Simulation summary

Sc4SbTe3 [P63/mmc]
functional: Meep, on r²SCAN+rVV10
wire-grid extinction ratio at 365 nm: 20.6 dB
wire-grid transmittance at 365 nm: 68 %

Y2Al3 [Fdd2]
functional: r²SCAN
net magnetic moment: 0.0 μB/atom

Bi2NiMnO6 [C2/c]
functional: PBEsol+U, on the structure from r²SCAN+U
electronic permittivity: 8.65

NpBi3 [Pm-3m]
functional: r²SCAN
redness a* less yellowness b*: -2.7